Calculations on HfZr3I8 (space group R3m) with rVV10 yield an atomic volume of 31.3 Å³ per atom.